DFT results

compound & symmetry & case & method & remark & result \\
\hline
CmO$_2$ & No. 225 & N-on-O substitution, 1 in every 16 substituted & PBEsol & - & a 5.355 angstrom; ⟨d$_{NN}$⟩ (dopant site, 4-fold coordination) 2.317 angstrom; per-atom volume change ΔV/V$_0$ -0.153 % \\
PtAu$_4$Ag & No. 36 & (110) slab, thickness t = 8.4 Å & HISS & - & theoretical band gap 0.00 eV \\
Sr$_2$PdAuIn$_4$ & No. 38 & (010) slab, thickness t = 9.1 Å & PBEsol & - & surface energy γ 0.91 J m-2 \\
LuScTa$_2$O$_8$ & No. 3 & - & PBEsol & - & average ε$_∞$ 4.959; polarization-averaged long-wavelength refractive index 2.227 \\
niggliite (PtSn) & - & In-on-Sn substitution, 1 in every 16 substituted & r²SCAN & - & a 4.138 angstrom; lattice constant c 5.485 angstrom; ⟨d$_{NN}$⟩ (dopant site, 6-fold coordination) 2.783 angstrom; per-atom volume change ΔV/V$_0$ 0.012 % \\
NaSc2BiO6 & R3 & - & DD-r2SCANH & - & theoretical energy gap between occupied and unoccupied states 4.079 eV \\
Fe$_4$CoSi & - & (101) thin film, ≈11-Å-thick layer, indices in the ordered crystal's lattice basis & PBEsol & - & work function 4.21 eV \\
Mg$_2$RhAu & No. 225 & (110) slab, thickness t = 4.5 Å & HSE06 & doubtful: it includes the strain energy of another functional's geometry & surface energy γ 1.13 J m-2 \\